DFT results

tetragonal Hg4TeSe2S in I-42m, conduction electrons
functional: HSE06+SOC
600 K Seebeck coefficient when doped to 1e+18 carriers per cubic centimeter: -73 μV K⁻¹
600 K Seebeck coefficient when doped to 1e+19 carriers per cubic centimeter: -80 μV K⁻¹

tetragonal BaIr2B2 in I4/mmm
functional: r²SCAN
maximum phonon energy: 85 meV